Relaxed structures from a DFT study of the gas-phase protolysis Ta(NH2)2Br3 + NH3 → Ta(NH2)3Br2 + HBr

They can include metastable forms and fragments. Learned potentials proposed many of the starting structures.

A free molecule (3 Br, 4 H, 2 N and 1 Ta atoms, singlet), relaxed in ωB97X-D3(BJ):
10
pbc="F F F"
Ta 0.252 -0.409 -0.165
Br -1.965 -1.254 -0.878
Br 1.468 -2.377 -0.966
Br 2.28 0.739 0.674
N -0.435 -0.376 1.678
H 0.063 0.031 2.456
H -1.378 -0.636 1.927
N -0.02 1.115 -1.378
H 0.586 1.923 -1.409
H -0.851 1.244 -1.938

A free molecule (2 Br, 6 H, 3 N and 1 Ta atoms, singlet), relaxed in ωB97X-D3(BJ):
12
pbc="F F F"
Ta 0 0.017 -0.017
Br -2.421 0.656 0.144
Br 2.407 -0.063 -0.721
N -0.43 -0.689 -1.825
H -1.352 -0.646 -2.234
H 0.272 -0.893 -2.523
N 0.035 -1.375 1.34
H -0.145 -2.354 1.161
H 0.235 -1.215 2.318
N 0.401 1.817 0.725
H -0.313 2.492 0.963
H 1.311 2.251 0.67

The reactants' complex (3 Br, 7 H, 3 N and 1 Ta atoms, singlet), relaxed in ωB97X-D3(BJ):
14
pbc="F F F"
Ta -0.38 -0.075 0.077
Br -0.433 0.115 -2.437
Br 0.61 -0.215 2.391
Br -1.15 -2.504 0.076
N -2.215 0.423 0.506
H -2.531 1.374 0.642
H -2.969 -0.241 0.621
N 0.386 1.747 0.037
H 0.433 2.325 -0.791
H 0.793 2.209 0.839
N 1.639 -1.164 -0.433
H 1.539 -1.689 -1.297
H 1.881 -1.808 0.314
H 2.398 -0.498 -0.545
